Simulation summary

- gaseous SiMe2(NHMe)⁻, singlet, anion of: dimethyl(methylamido)silicon: ωB97X-D3(BJ) energy of zero-point vibrations 3.435 eV
- Si(100)-(2×1) with the dangling bond of every dimer atom saturated by one Cl, N atom (in N2, which has no bond to the surface; bonded to N; one of 2 alike) of reacted N2O (split into N2 (with no bond to the surface) and O (on Si)), coverage 0.85 per nm²: PBEsol ΔSCF on r2SCAN+rVV10 geometries (remark: other products may be lower; less sure, as electrons probably drifted into a level that the hole pulls down; a charge-transfer final state, so the main line may lie higher) N 1s XPS peak position on a binding-energy scale zeroed at the adsorbate-free surface's vacuum level and calibrated with one measured line 406.76 eV
- a free-standing (111) film of 2 cation layers cut from cubic P-43m HfO2, bare: r2SCAN+rVV10 (remark: not checked against measurements; the film left that phase as it relaxed, and what it became depends on the search) average cation Bader charge in cation layer 1 from the surface (averaged over both surfaces) 2.68 e
- Ru(0001), with a quarter layer of O in hcp hollows (2×2), reaction Ru(EtCp)2 → C14H17Ru* + H* (by C-H scission, with the H going to the surface's O; Ru(EtCp)2 = bis(ethylcyclopentadienyl)ruthenium), 1.01 nm² cell: rev-vdW-DF2//r2SCAN+rVV10 (remark: r2SCAN+rVV10 missed its lab check on barriers; a higher saddle may lie on the way; the saddle covers only part of the step) TS energy relative to separated reactants -0.57 eV
- aqueous conversion of [Co(CO3)(H2O)4] (distorted octahedral, quartet, ligand bound by 2 O) to [Co(CO3)(H2O)5] (octahedral, quartet, ligand bound by 1 O), balanced by liquid water; ligand, in any protonation state: carbonate: r2SCAN-D4/SMD//B3LYP-D4 with no outer waters (remark: not checked against measurements) ΔG°(25 °C) 9.0 kJ mol⁻¹
- SiH* on Ir(211), 1.09 nm² cell: rev-vdW-DF2 mean formation energy per adsorbate at 0.9 per nm², against SiH4(g) and H2(g) -2.87 eV, mean formation energy per adsorbate at 3.7 per nm², against SiH4(g) and H2(g) -2.69 eV, mean formation energy per adsorbate at 5.5 per nm², against SiH4(g) and H2(g) -2.42 eV, mean formation energy per adsorbate at 7.3 per nm², against SiH4(g) and H2(g) -2.24 eV, mean formation energy per adsorbate at 9.1 per nm², against SiH4(g) and H2(g) -2.07 eV, mean formation energy per adsorbate at 11.0 per nm², against SiH4(g) and H2(g) -1.89 eV
- monoclinic ZrO2(001) after fluorination, with 7.5 F atoms/nm² in bridge sites, surface Zr atom (bonded to 4 O and 2 F; 1.1 Å below the surface's top heavy atom; one of 4 alike): r2SCAN ΔSCF on r2SCAN+rVV10 geometries (remark: its lab check passed, but had no case like this; its calibration, in a metal, may not carry over; less sure for a transition metal in a compound) Zr 3d5/2 CEBE (vs. vacuum, calibrated to one measured line) 187.94 eV
- MeOH adsorbed on α-cristobalite SiO2(101) with 2.4 OSiMe3 and 2.4 OH per nm², coverage 0.61 per nm², intact: r2SCAN+rVV10 (remark: one of several forms of this termination) net QTAIM charge of the adsorbate 0.02 e, vacuum energy level shift on adsorption -0.05 eV
- aqueous cleavage of the Ge-H bond of GeH(GeH3)2-H (a cluster model of germanium) by HO2⁻ (keeping its O-O bond), 3 further explicit waters, etchant at 1 mol/L, direct path with no adduct: LC-ωPBE-D3(BJ)/SMD//B3LYP-D4 (remark: this method missed its lab check; ωB97M-V's barriers for Ge and SiGe are far above those from measured etch rates) ΔG‡ at 25 °C (maximum rise in G from the reactants or any prior minimum) 136.8 kJ mol⁻¹, per-bond log10 TST rate (rate in s⁻¹) for 1 M etchant at T = 25 °C -11.2
- low-density a-InGaZnO4 model with ρ = 4.75 g·cm⁻³, Zn atom (bonded to 4 O at 1.82 to 2.17 Å), defect-free, quenched sample 8: HSE06 on r2SCAN geometries (remark: such values missed their lab check; a learned potential made the glass) C_Q(⁶⁷Zn) -37.2 MHz
- amorphous TiO2 with 4.1 OH per nm², reaction O-H* + MoOCl4 → O-MoOCl3* + HCl, 1.46 nm² cell, gas at 10 Pa: transition-state theory on r2SCAN+rVV10 (remark: this method missed its lab check on sticking probabilities; a lower path may exist; one patch of a glass that a learned potential made; with estimated vibrations) Arrhenius activation energy referenced to the adsorbed state at 250 °C 0.42 eV, lg(A/s⁻¹) for the forward reaction of the adsorbed reactant, T = 250 °C 12.6, log10 of the first-order rate constant for reaction of the adsorbed species, in s⁻¹, at 250 °C 8.5, log10(k_rev/s⁻¹) at 250 °C 6.8, lg of the reactive collision probability at the surface at 250 °C 0.0
- the gas-phase dissociative ionization e⁻ + Si(SiH3)F → SiF + SiH3⁺ + 2 e⁻: CCSD(T)//ωB97X-D3(BJ) (remark: not checked against measurements) 0 K thermochemical threshold energy 10.48 eV